{"compound": "CdZn3Se4", "space_group": "No. 25", "method": "HSE", "cell volume per atom [Å^3/atom]": 25}
{"compound": "ScPt2Zn", "space_group": "No. 69", "method": "MACE-MPA-0 (machine-learned potential)", "cell volume per atom [Å^3/atom]": 16}
{"compound": "CsAuF6", "space_group": "R-3", "system": "-2% biaxial strain in the (10-10) plane", "method": "GAM", "one-third of the trace of the high-frequency dielectric tensor": 2.593, "n_avg (long-wavelength limit, mean over directions)": 1.610}
{"compound": "Pb3CdSSe3", "space_group": "No. 44", "system": "biaxially strained by +0.5% in the (001) plane", "method": "r2SCAN+rVV10", "frequency of the lowest Γ-point optical mode (negative values denote imaginary frequencies) [cm^-1]": 24.20}